Compound; Space group; System; Functional; Remark; Result
Si(001)-(2×1):Cl with a single C atom directly beneath the reaction site; -; "reaction SiH4(g) + Cl* → H* + SiH3Cl(g) (exchange with a surface group; the two bonds swap partners) at a surface Si atom, periodic surface cell, 2.36 nm²"; ωB97M-V//r2SCAN+rVV10 with a CCSD(T) cluster correction; not checked against measurements; "adsorption energy before reaction (negative if bound) -0.16 eV; reaction energy (from the separated reactants to the separated products) -0.06 eV; reaction energy (from the separated reactants to the adsorbed products, before desorption) -0.31 eV; desorption energy of the gaseous product 0.25 eV"
β-Si3N4(0001) with 6.0 surface NH2 and 6.0 surface NH species per square nanometre; -; "reaction Hf-N-H* + SiH2Cl2 → Hf-N-SiH2Cl* + HCl (next cycle's ligand exchange; following N-H* + HfCl4 → N-HfCl3* + HCl and then N-HfCl3* + NH3 → N-HfCl2(NH2)* + HCl and then N-HfCl2(NH2)* + NH3 → N-HfCl(NH2)2* + HCl and then N-HfCl(NH2)2* + NH3 → N-Hf(NH2)3* + HCl; the grafted Hf is bonded to one N and two NH2 of the surface), periodic surface cell, 1.50 nm²"; rev-vdW-DF2//r2SCAN+rVV10; "not checked against measurements; other bonds change too"; "reaction energy (from the separated reactants to the separated products) -0.11 eV; reaction energy (from the separated reactants to the adsorbed products, before desorption) -1.04 eV; desorption energy of the gaseous product 0.94 eV"
the aqueous cleavage of the Ge-H bond of GeH2(SiH3)-H (a cluster model of SiGe) by HF; -; 3 further explicit waters, etchant at 1 mol/L, direct path with no adduct; ωB97M-V/C-PCM//B3LYP-D4; "this method missed its lab check; ωB97M-V's barriers for Ge and SiGe are far above those from measured etch rates"; "Gibbs energy barrier at 25 °C (largest rise from the reactants or any minimum reached first) 155.1 kJ/mol; log10 of the Eyring rate per bond in s⁻¹ (25 °C, 1 mol/L of etchant) -14.4"
O-vacancy defect near the interface of an amorphous HfO2 film on amorphous In3GaZn2O8; -; depth 3.9 Å from interface 2 into amorphous In3GaZn2O8, site bonded to 4 In, EF at VBM(a-In3GaZn2O8), relative to gas-phase O2 molecules; HSE06 hybrid DFT; "one site in one model; not checked against measurements"; "formation energy (charge +1) 2.43 eV; formation energy (charge 0) 3.66 eV"
SiMe3(OMe) adsorbed on Si0.5Ge0.5(100)-(2×1), with one H on each dimer atom; -; coverage 0.82 per nm², intact; rev-vdW-DF2//r2SCAN+rVV10; "not checked against measurements; one random arrangement of the alloy"; adsorption energy (negative if bound) -0.36 eV
slab model of the tetragonal Hf0.5Zr0.5O2 (112) surface (P42/nmc, free-standing, 8 cation layers); -; Miller indices referred to a 3.6 × 3.6 × 5.2 Å cell, alternating Hf and Zr planes, 3 NH3 adsorbed per 37 Å² cell on each surface; PBEsol on r2SCAN+rVV10 geometries; "not checked against measurements; it may have no barrier to the lower form; only metastable"; "surface energy (mean of both faces, relative to the crystal and free NH3 at 0 K) 0.36 J/m2; energy relative to the bulk monoclinic (P21/c) phase and free NH3 at 0 K 208.9 meV per cation"
a free-standing (001) film of 6 cation layers cut from polar orthorhombic (Pca21) HfO2; -; polar axis c, at -1.5% biaxial strain, bare, faces named by its polarization as cut; PBEsol on r2SCAN+rVV10 geometries; "not checked against measurements; the film left that phase as it relaxed, and what it became depends on the search"; "excess energy per surface area (mean of both faces, relative to the equally strained crystal) 1.495 J/m²; energy relative to the bulk monoclinic (P21/c) phase without strain 479.3 meV per cation; vacuum level at the polarization's positive face minus that at its negative face 0.00 eV"
decomposition step of surface-bound cyclic CCHCH2CHCHCHCHCH to cyclic CCCH2CHCHCHCHCH plus adsorbed H on Cu(111); -; -; harmonic transition-state theory on RPBE//rev-vdW-DF2; -; "log10 of the forward rate constant in s⁻¹ (200 °C) 3.1; log10 of the forward rate constant in s⁻¹ (300 °C) 5.0; log10 of the forward rate constant in s⁻¹ (400 °C) 6.3; log10 of the backward rate constant in s⁻¹ (300 °C, per site at unit coverages) 6.1"
Li2AuSn; F-43m; r2SCAN structure; LAK + Boltzmann transport with a constant mean free path; not checked against measurements; "transverse orbital magnetoresistance Δρ/ρ (averaged over three axes, with field times mean free path at 100 T nm) 0.65 %; transverse orbital magnetoresistance Δρ/ρ (averaged over three axes, with field times mean free path at 1000 T nm) 22 %; longitudinal orbital magnetoresistance Δρ/ρ (averaged over three axes, with field times mean free path at 100 T nm) 0.65 %; longitudinal orbital magnetoresistance Δρ/ρ (averaged over three axes, with field times mean free path at 1000 T nm) 18 %"
gaseous OSiMe3; -; name: trimethylsiloxyl radical; PBE0-D3(BJ)//ωB97X-D3(BJ); not checked against measurements; "vertical ionization energy 9.84 eV; adiabatic ionization energy (the cation is rearranged) 6.04 eV; vertical electron affinity 2.16 eV; anion vertical detachment energy 3.15 eV"
Ce-doped polar orthorhombic ZrO2 (Pca2₁) with Ce on 12.5% of cation sites; -; stress-free cell, one SQS of composition Zr28Ce4O64, uniform +P to -P reversal, polar ↔ spacer layers; r2SCAN+rVV10; not checked against measurements; "switching barrier 24.7 meV per formula unit; energy of the reversed state relative to the start, with the dopants left in place 5.1 meV per formula unit; spontaneous polarization (half the charge switched along c) 47.6 μC/cm²"
the gas-phase abstraction IrH(CO)4 + OH → Ir(CO)4 + H2O; -; -; transition-state theory with Eckart tunneling on ωB97M-V//ωB97X-D3(BJ); "not checked against measurements; overstated, as the saddle lies below the reactants; strong spin-orbit coupling is left out"; "log10 of the reaction probability per collision (100 °C, high-pressure limit) -2.0; log10 of the reaction probability per collision (200 °C, high-pressure limit) -2.2; log10 of the reaction probability per collision (300 °C, high-pressure limit) -2.2; log10 of the reaction probability per collision (400 °C, high-pressure limit) -2.3"
α-quartz GeO2; P3121; B_Ge, lowest formation energy configuration for each q; r2SCAN meta-GGA; not checked against measurements; "transition level above valence band (0/-1) 1.15 eV; pressure coefficient of the transition level's height above the valence band (0/-1) -53 meV/GPa; pressure coefficient of the transition level's depth below the conduction band (0/-1) 95 meV/GPa"
AlCl3(a) → AlCl2(a) + Cl(a) on the Mo(111) facet; -; -; harmonic transition-state theory on rev-vdW-DF2; "this method missed its lab check on barriers; it probably has a faster way to split"; "log10 of the forward rate constant in s⁻¹ (200 °C) 9.4; log10 of the forward rate constant in s⁻¹ (300 °C) 9.9; log10 of the forward rate constant in s⁻¹ (400 °C) 10.3; log10 of the backward rate constant in s⁻¹ (300 °C, per site at unit coverages) 7.6; log10 of the reaction probability per collision from the gas (300 °C) 0.0"
gaseous GaH3(NMe3); -; name: trihydrido(trimethylamine)gallium; r2SCAN-D4//ωB97X-D3(BJ); "not checked against measurements; the ion is at best metastable; a dipole-bound anion wouldn't show in this basis"; adiabatic electron affinity (the anion is in loosely held pieces) -0.50 eV
the gas-phase oxidative addition Rh(acac)(cod) + Si2H6 → Rh(SiH3)2(acac)(cod); -; acac: acetylacetonate, cod: 1,5-cyclooctadiene; r2SCAN-D4//ωB97X-D3(BJ); the same calculation in ωB97M-V missed its lab check on activation energies; activation enthalpy at 298 K (from separated reactants, singlet path) 42.1 kJ/mol